MGGAC gives MgNb2Ni3 (P4/mmm) (+0.8% biaxial strain in the (001) plane) an average DOS within approximately ±0.2 eV of the Fermi level of 0.720 states/eV per atom.
PBEsol gives Sc3HfZr2Ni6 (C2/m) (+1% biaxial strain in the (001) plane) an average DOS within approximately ±0.4 eV of the Fermi level of 0.887 states/eV per atom, an E_strain of 1.642 meV per atom and a ⟨σ∥⟩ (tension positive) of 1.638 GPa.
PBEsol predicts that LuWO4 (P2/c) (+2.4% biaxial strain in the (010) plane) has a min. optical phonon freq. at Γ (imag. as negative) of 76.47 cm^-1.
PBEsol gives Lu2OSeF2 (R-3m) a me* of 1.14 m_e.
LDA gives Mg3BiI3 (Pm) a formation energy of -0.88 eV/atom.
PBEsol predicts that BeCu2SiTe4 (I-42m) (remark: without LO-TO splitting) has a highest Γ-point phonon frequency of 470 cm^-1.
LDA predicts that NaGaGeSeS3 (P1) (remark: doubtful: it includes the strain energy of another functional's geometry) has a formation energy of -0.70 eV/atom.
SevenNet-l3i5 (machine-learned potential) gives Cd2OS (P3m1) a volume of 21.3 Å³ per atom.
MACE-MPA-0 (machine-learned potential) predicts that ScZn2SbS5O (P1) has a volume of 19.2 Å³ per atom.
vdW-DF2 predicts that ordered Sr0.5Ca0.5SnTe2 (P2/m) has a mh* (harmonic average over directions) of 0.284 m_e.
PBEsol predicts that Zn2In2O5 (R3m) has a me* of 0.14 m_e.
LDA gives Ti2NbV2Fe (C2/m) (-4.5% biaxial strain in the (100) plane) a calculated band gap Eg of 0.00 eV.
r²SCAN+rVV10 predicts that PtTeI2 (P21/m) has a mass per unit volume of 7.282 g/cm^3, an average nearest-neighbor distance of 2.702 Å, a lattice parameter a of 7.896 Å, a lattice parameter b of 3.932 Å, a lattice parameter c of 8.834 Å and a β (conventional cell) of 106.5 °.
PBEsol gives MgAl2Se4 (Fd-3m) a C44 of 43.85 GPa, a Poisson's ratio (Hill) of 0.321, a longitudinal acoustic velocity (polycrystalline average) of 4.956 km s⁻¹, an isotropic aggregate VS of 2.547 km s⁻¹ and a Debye temperature ΘD from the average sound velocity of 302.8 K.
PBEsol gives NaCuC2 (P4/mmm) a volume of 17.0 Å³ per atom.
r2SCAN gives La6MnZnN2 (I4/mmm) a net magnetization of 0.21 μ_B/atom.